First-principles data

When CaIr3Si7 in R-3c (r2SCAN structure) is calculated with PBEsol + Boltzmann transport with a constant mean free path (remark: not checked against measurements), the transverse ordinary magnetoresistance Δρ/ρ0 (three-axis mean, B × mean free path = 100 T·nm) is 2.3 %, the transverse ordinary magnetoresistance Δρ/ρ0 (three-axis mean, B × mean free path = 1000 T·nm) is 49 %, the orbital contribution to the longitudinal magnetoresistance at Bλ = 100 T nm, averaged over x, y and z is 1.1 % and the orbital contribution to the longitudinal magnetoresistance at Bλ = 1000 T nm, averaged over x, y and z is 22 %.

We ran r2SCAN + Boltzmann transport with a constant mean free path on half-Heusler ZrNiBi (at the r2SCAN equilibrium geometry) (remark: not checked against measurements) and found that its transverse ordinary magnetoresistance Δρ/ρ0 (three-axis mean, B × mean free path = 100 T·nm) is 0.65 %, its transverse ordinary magnetoresistance Δρ/ρ0 (three-axis mean, B × mean free path = 1000 T·nm) is 11 %, its orbital contribution to the longitudinal magnetoresistance at Bλ = 100 T nm, averaged over x, y and z is 0.45 % and its orbital contribution to the longitudinal magnetoresistance at Bλ = 1000 T nm, averaged over x, y and z is 5.5 %.